Computed values

Calculations on ZnCoCr4O8 (space group F-43m) with r2SCAN+U and HSE06 (remark: signs depend on the cell's orientation) yield a piezoelectric matrix element e14 (stress-charge form) of -0.02 C m⁻².
With r2SCAN+U and HSE06, we obtain for NiMn2SnO6 (space group P1) (remark: signs depend on the cell's orientation) a piezoelectric matrix element e21 (stress-charge form) of 0.15 C m⁻², a piezoelectric matrix element e22 (stress-charge form) of -0.06 C m⁻², a piezoelectric matrix element e23 (stress-charge form) of 0.16 C m⁻², a piezoelectric matrix element e24 (stress-charge form) of -0.19 C m⁻², a piezoelectric matrix element e25 (stress-charge form) of -0.09 C m⁻² and a piezoelectric matrix element e26 (stress-charge form) of -0.29 C m⁻².
Calculations on MgHgS2 (space group Pmc21) with DFT (r2SCAN) (remark: signs depend on the cell's orientation) yield a piezoelectric matrix element e15 (stress-charge form) of 0.32 C m⁻², a piezoelectric matrix element e24 (stress-charge form) of 0.24 C m⁻², a piezoelectric matrix element e31 (stress-charge form) of 0.36 C m⁻², a piezoelectric matrix element e32 (stress-charge form) of 0.34 C m⁻² and a piezoelectric matrix element e33 (stress-charge form) of -0.50 C m⁻².
Calculations on Ga3AlN4 (space group Cm) with DFT (r2SCAN) (remark: signs depend on the cell's orientation) yield a piezoelectric matrix element e31 (stress-charge form) of 0.50 C m⁻², a piezoelectric matrix element e32 (stress-charge form) of -0.24 C m⁻², a piezoelectric matrix element e33 (stress-charge form) of -0.28 C m⁻² and a piezoelectric matrix element e35 (stress-charge form) of 0.10 C m⁻².
With r2SCAN+rVV10 and PBEsol+U, we obtain for Zn4MnTe4Se (space group I-4) (remark: signs depend on the cell's orientation) a piezoelectric matrix element e14 (stress-charge form) of -0.03 C m⁻², a piezoelectric matrix element e15 (stress-charge form) of -0.02 C m⁻², a piezoelectric matrix element e31 (stress-charge form) of -0.01 C m⁻² and a piezoelectric matrix element e36 (stress-charge form) of -0.03 C m⁻².
Calculations on blossite (Cu2V2O7) with PBEsol+U (remark: signs depend on the cell's orientation) yield a piezoelectric matrix element e15 (stress-charge form) of 0.22 C m⁻², a piezoelectric matrix element e24 (stress-charge form) of 0.08 C m⁻², a piezoelectric matrix element e31 (stress-charge form) of 0.13 C m⁻², a piezoelectric matrix element e32 (stress-charge form) of 0.63 C m⁻² and a piezoelectric matrix element e33 (stress-charge form) of 0.51 C m⁻².
With DFT (r2SCAN), we obtain for V2Fe3Ge2 (space group R3m) (remark: signs depend on the cell's orientation) a piezoelectric matrix element e15 (stress-charge form) of 0.80 C m⁻², a piezoelectric matrix element e22 (stress-charge form) of 2.02 C m⁻², a piezoelectric matrix element e31 (stress-charge form) of 0.74 C m⁻² and a piezoelectric matrix element e33 (stress-charge form) of -1.17 C m⁻².
Calculations on C3H4KN7O (space group P21) with r2SCAN+rVV10 and r2SCAN (remark: signs depend on the cell's orientation) yield a piezoelectric matrix element e34 (stress-charge form) of 0.06 C m⁻² and a piezoelectric matrix element e36 (stress-charge form) of 0.07 C m⁻².
Calculations on SrAu2SnS4 (space group I222) with r2SCAN+rVV10 and r2SCAN (remark: signs depend on the cell's orientation) yield a piezoelectric matrix element e14 (stress-charge form) of -0.34 C m⁻², a piezoelectric matrix element e25 (stress-charge form) of -0.09 C m⁻² and a piezoelectric matrix element e36 (stress-charge form) of -0.84 C m⁻².
Calculations on Y6FeSi2S14 (space group P3) with r2SCAN and HSE06 (remark: signs depend on the cell's orientation) yield a piezoelectric matrix element e11 (stress-charge form) of -0.02 C m⁻², a piezoelectric matrix element e14 (stress-charge form) of 0.02 C m⁻², a piezoelectric matrix element e15 (stress-charge form) of 0.23 C m⁻², a piezoelectric matrix element e22 (stress-charge form) of -0.01 C m⁻², a piezoelectric matrix element e31 (stress-charge form) of 0.53 C m⁻² and a piezoelectric matrix element e33 (stress-charge form) of -1.98 C m⁻².
Calculations on RbVP2S7 (space group C2) with r2SCAN+rVV10 and HSE06 (remark: signs depend on the cell's orientation) yield a piezoelectric matrix element e14 (stress-charge form) of 0.07 C m⁻², a piezoelectric matrix element e16 (stress-charge form) of -0.42 C m⁻², a piezoelectric matrix element e21 (stress-charge form) of 0.02 C m⁻², a piezoelectric matrix element e22 (stress-charge form) of -0.07 C m⁻², a piezoelectric matrix element e23 (stress-charge form) of -0.03 C m⁻² and a piezoelectric matrix element e25 (stress-charge form) of 0.06 C m⁻².
With DFT (r2SCAN), we obtain for Ca4SmO(BO3)3 (space group Cm) (remark: signs depend on the cell's orientation) a piezoelectric matrix element e11 (stress-charge form) of 0.30 C m⁻², a piezoelectric matrix element e12 (stress-charge form) of 0.46 C m⁻², a piezoelectric matrix element e13 (stress-charge form) of -0.16 C m⁻², a piezoelectric matrix element e15 (stress-charge form) of 0.28 C m⁻², a piezoelectric matrix element e24 (stress-charge form) of 0.44 C m⁻² and a piezoelectric matrix element e26 (stress-charge form) of 0.85 C m⁻².